Computed values

* NbZnIn2 (space group P4/mmm): hybrid DFT (HSE06) elastic tensor component C13 85.62 GPa, elastic tensor component C33 160.0 GPa, elastic tensor component C44 60.96 GPa, Poisson's ratio from the Hill-averaged bulk and shear moduli 0.298, longitudinal sound speed in the polycrystalline material 4.520 km s⁻¹, transverse acoustic velocity vT in polycrystalline form 2.422 km s⁻¹
* Sr2SiF8 (space group C2/m), +3% uniaxial strain along [001]: r²SCANh calculated E_gap 8.57 eV